DFT results

- Mo₃SSe₃Te₂ (space group #156): HSE06 calculated bandgap energy 0.00 eV
- In6N5As (space group P31m): PET-OMat-S (machine-learned potential) elastic tensor component C44 37.70 GPa, Poisson's ratio (Voigt–Reuss–Hill average) 0.306, calculated Vickers hardness (empirical relation) 6.807 GPa, longitudinal wave velocity of the polycrystalline aggregate 4.993 km s⁻¹, isotropic aggregate V_S 2.640 km s⁻¹, Debye temperature derived from elastic moduli 336.2 K
- Sr₂Mg₄Pt₂SnPb (space group #38): r²SCAN+SOC calculated bandgap energy 0.00 eV
- PdAu₅ (space group #65): r2SCAN formation energy per atom -0.07 eV per atom
- Ga₅PAs₃Sb (space group #160): AM05 calculated bandgap energy 0.00 eV
- Hf2GaB6 (space group P6/mmm): LDA mean density of states in a window of roughly ±0.2 eV centred on E_F 0.202 states/eV per atom
- LaYAgAl (space group #99): PET-MAD-S 1.6 (machine-learned potential) mean atomic volume 25.5 A^3/atom
- Li3SbSe2Te2 (space group Cmm2): PBEsol (remark: doubtful) static dielectric constant ε_0 6.2
- Li₂SrPbSb₂ (space group #164): PBEsol directionally averaged hole effective mass (harmonic mean) 0.224 m_e, G_Hill 27.52 GPa, E_VRH 66.54 GPa, elastic tensor component C11 80.53 GPa, elastic tensor component C12 18.13 GPa
- Nb₂Mo₃ (space group #139): HSE06 mean density of states in a window of roughly ±0.2 eV centred on E_F 0.435 states/eV per atom
- Cs3TeO4F (space group P-43m), +3% biaxial strain in the (111) plane: PBEsol static dielectric constant ε_0 9.6
- NaSbTi₂O₆ (space group #12): DD-PBE0 calculated min. direct gap 3.582 eV
- magnesium orthogermanate (Mg₂GeO₄) (space group #164): PBEsol bulk elastic modulus 115 GPa; vs lab value: Mg2GeO4 (olivine, Pnma): bulk modulus 120 GPa (single crystal, 298 K, adiabatic)
- CdZn₃SiO₆ (space group #160): LDA (remark: doubtful: it includes the strain energy of another functional's geometry) formation energy per atom -1.71 eV per atom
- trigold nitride (Au₃N) (space group #221): LDA Poisson's ratio (Voigt–Reuss–Hill average) 0.406, longitudinal wave velocity of the polycrystalline aggregate 3.555 km s⁻¹, isotropic aggregate V_S 1.412 km s⁻¹, Debye temperature derived from elastic moduli 178.6 K
- ScRuCo₂C (space group #123): PBEsol+SOC net magnetic moment μ 0.19 Bohr magnetons per atom
- BaMg2Si2 (space group I4/mmm): PBEsol formation energy per atom -0.38 eV per atom
- VRh₂Ag (space group #40): PBEsol formation energy per atom -0.07 eV per atom
- Hg₂Zn₃Se₄Te (space group #160), +1% (0001) biaxial strain: SevenNet-l3i5+D3(BJ) (machine-learned potential) (remark: without LO-TO splitting) top zone-centre optical mode 212 1/cm
- LuMgPO (space group #166): MACE-MPA-0 (machine-learned potential) bulk elastic modulus 98 GPa
- La₂ZnO₂ (space group #139): r2SCAN mean density of states in a window of roughly ±0.2 eV centred on E_F 0.506 states/eV per atom, G_Hill 21.39 GPa, E_VRH 56.95 GPa, elastic tensor component C11 111.6 GPa, elastic tensor component C12 42.88 GPa, elastic tensor component C13 33.32 GPa
- Ca₄Cl₃FAt₄ (space group #121): SCAN+rVV10 formation energy per atom -2.39 eV per atom
- Ba₂SnPbO₆ (space group #225): PBEsol calculated bandgap energy 0.00 eV
- calcium silicofluoride (CaSiF₆) (space group #225): LDA (remark: without LO-TO splitting) top zone-centre optical mode 727 1/cm